Simulation summary

Within DD-r2SCAN, the Bi_Hf defect in baddeleyite-type hafnia (spin magnetic moments of 0 and 1 μB in charge states +1 and 0, respectively) (remark: one charge is never the lowest (negative U); the host also self-traps holes; such values missed their lab check) is found to have a luminescence band width at 0 K for capture of a hole by the defect with charge 0 of 0.58 eV.